Compound  Space group  Case  Theory  Result
Ti4CrN5  R-3m, #166  -  PBEsol+DMFT  largest screened d-shell local moment in the paramagnetic phase 2.270 Bohr magnetons; maximum equal-time d-shell moment 2.664 Bohr magnetons
Cu6SnO8  Fm-3m, #225  at 3 GPa  PBEsol+DMFT  largest screened d-shell local moment in the paramagnetic phase 0.807 Bohr magnetons; maximum equal-time d-shell moment 0.925 Bohr magnetons
TaNbInC  P-3m1, #164  -  PBEsol+DMFT  largest screened d-shell local moment in the paramagnetic phase 0.061 Bohr magnetons; maximum equal-time d-shell moment 1.701 Bohr magnetons; quasiparticle mass renormalization 1.039
LiCa2RuO6  I4/m  +1.6% uniaxial strain along [110]  PBEsol+DMFT  largest screened d-shell local moment in the paramagnetic phase 0.510 Bohr magnetons; maximum equal-time d-shell moment 1.751 Bohr magnetons; quasiparticle mass renormalization 1.346
Mn4Pt2CuAg  C222  +3% biaxial strain in the (001) plane  PBEsol+DMFT  largest screened d-shell local moment in the paramagnetic phase 3.795 Bohr magnetons; maximum equal-time d-shell moment 3.908 Bohr magnetons
TaMn2Ga  P4/mmm, #123  -  PBEsol+DMFT  largest screened d-shell local moment in the paramagnetic phase 0.974 Bohr magnetons; maximum equal-time d-shell moment 2.106 Bohr magnetons; quasiparticle mass renormalization 2.246
BaMgNi5P2  P4/mmm, #123  -0.5% uniaxial strain along [110]  PBEsol+DMFT  largest screened d-shell local moment in the paramagnetic phase 0.099 Bohr magnetons; maximum equal-time d-shell moment 0.973 Bohr magnetons; quasiparticle mass renormalization 1.372
TlRhS2  R3m  -  PBEsol+DMFT  largest screened d-shell local moment in the paramagnetic phase 0.011 Bohr magnetons; maximum equal-time d-shell moment 1.173 Bohr magnetons
Li2MnSiSe4  I-42m, #121  +1.5% biaxial strain in the (001) plane  PBEsol+DMFT  largest screened d-shell local moment in the paramagnetic phase 4.838 Bohr magnetons; maximum equal-time d-shell moment 4.855 Bohr magnetons
WFe3Si2  P4/mmm, #123  -  PBEsol+DMFT  largest screened d-shell local moment in the paramagnetic phase 0.159 Bohr magnetons; maximum equal-time d-shell moment 1.647 Bohr magnetons; quasiparticle mass renormalization 1.258
Zr2Ti2Fe2As3  Imm2, #44  -  PBEsol+DMFT  largest screened d-shell local moment in the paramagnetic phase 1.381 Bohr magnetons; maximum equal-time d-shell moment 2.104 Bohr magnetons; quasiparticle mass renormalization 3.229
C6H23N3NiO7Te  P-1, #2  -  PBEsol+DMFT  largest screened d-shell local moment in the paramagnetic phase 1.846 Bohr magnetons; maximum equal-time d-shell moment 1.888 Bohr magnetons
Pd3In  Fm-3m  -  PBEsol+DMFT  largest screened d-shell local moment in the paramagnetic phase 0.019 Bohr magnetons; maximum equal-time d-shell moment 0.674 Bohr magnetons; quasiparticle mass renormalization 1.036
RbCuMnTe2  I-4m2, #119  +2.4% uniaxial strain along [001]  PBEsol+DMFT  largest screened d-shell local moment in the paramagnetic phase 4.764 Bohr magnetons; maximum equal-time d-shell moment 4.790 Bohr magnetons
MnFe3S4  P-42m, #111  -  PBEsol+DMFT  largest screened d-shell local moment in the paramagnetic phase 0.888 Bohr magnetons; maximum equal-time d-shell moment 2.014 Bohr magnetons; quasiparticle mass renormalization 1.937
RbCrSnSe4  P1  P1 order with 67% unlike pairs  PBEsol+DMFT  largest screened d-shell local moment in the paramagnetic phase 3.255 Bohr magnetons; maximum equal-time d-shell moment 3.463 Bohr magnetons
Fe3CoSi4  R3, #146  +1.2% biaxial strain in the (0001) plane  PBEsol+DMFT  largest screened d-shell local moment in the paramagnetic phase 0.418 Bohr magnetons; maximum equal-time d-shell moment 1.650 Bohr magnetons; quasiparticle mass renormalization 1.570
Ta2FeIr2CoAl2  P-4m2, #115  -  PBEsol+DMFT  largest screened d-shell local moment in the paramagnetic phase 1.285 Bohr magnetons; maximum equal-time d-shell moment 1.964 Bohr magnetons
CuMnO2  P-1, #2  -2% uniaxial strain along [100]  PBEsol+DMFT  largest screened d-shell local moment in the paramagnetic phase 3.903 Bohr magnetons; maximum equal-time d-shell moment 3.981 Bohr magnetons
Sc2Co2Zn  Immm, #71  -  PBEsol+DMFT  largest screened d-shell local moment in the paramagnetic phase 0.166 Bohr magnetons; maximum equal-time d-shell moment 1.397 Bohr magnetons; quasiparticle mass renormalization 1.284
BaCaRh2O8  C2, #5  -  PBEsol+DMFT  largest screened d-shell local moment in the paramagnetic phase 0.688 Bohr magnetons; maximum equal-time d-shell moment 1.567 Bohr magnetons
AgCu4CoSn2  Pmm2, #25  -1% biaxial strain in the (010) plane  PBEsol+DMFT  largest screened d-shell local moment in the paramagnetic phase 0.927 Bohr magnetons; maximum equal-time d-shell moment 1.561 Bohr magnetons; quasiparticle mass renormalization 2.069
ordered Al0.5Ga0.5Ni3  P4/mmm, #123  -  PBEsol+DMFT  largest screened d-shell local moment in the paramagnetic phase 0.162 Bohr magnetons; maximum equal-time d-shell moment 1.012 Bohr magnetons; quasiparticle mass renormalization 1.697
HfTiZr2O2  P1, #1  at 6 GPa  PBEsol+DMFT  largest screened d-shell local moment in the paramagnetic phase 0.085 Bohr magnetons; maximum equal-time d-shell moment 1.509 Bohr magnetons; quasiparticle mass renormalization 1.069
ZrPd2O6  P-31m  -  PBEsol+DMFT  largest screened d-shell local moment in the paramagnetic phase 0.000 Bohr magnetons; maximum equal-time d-shell moment 1.096 Bohr magnetons
MgScTi4Co6  I4/mmm  at 5 GPa  PBEsol+DMFT  largest screened d-shell local moment in the paramagnetic phase 0.311 Bohr magnetons; maximum equal-time d-shell moment 1.618 Bohr magnetons; quasiparticle mass renormalization 1.441
Ta3NbW2Ag2  Pmm2, #25  -  PBEsol+DMFT  largest screened d-shell local moment in the paramagnetic phase 0.136 Bohr magnetons; maximum equal-time d-shell moment 1.753 Bohr magnetons; quasiparticle mass renormalization 1.025
TaV2  Cmmm, #65  -  PBEsol+DMFT  largest screened d-shell local moment in the paramagnetic phase 0.429 Bohr magnetons; maximum equal-time d-shell moment 1.928 Bohr magnetons; quasiparticle mass renormalization 1.309
C6H16CoN10O8  P-1, #2  +3.6% biaxial strain in the (001) plane  PBEsol+DMFT  largest screened d-shell local moment in the paramagnetic phase 2.886 Bohr magnetons; maximum equal-time d-shell moment 2.905 Bohr magnetons
MoCu3S4  Ima2  -  PBEsol+DMFT  largest screened d-shell local moment in the paramagnetic phase 0.263 Bohr magnetons; maximum equal-time d-shell moment 1.792 Bohr magnetons; quasiparticle mass renormalization 1.108
Cu8FeCo  Cmmm, #65  -  PBEsol+DMFT  largest screened d-shell local moment in the paramagnetic phase 2.443 Bohr magnetons; maximum equal-time d-shell moment 2.663 Bohr magnetons
Rh3NiGa2  P-3m1, #164  -2% uniaxial strain along [1-100]  PBEsol+DMFT  largest screened d-shell local moment in the paramagnetic phase 0.572 Bohr magnetons; maximum equal-time d-shell moment 1.189 Bohr magnetons; quasiparticle mass renormalization 1.827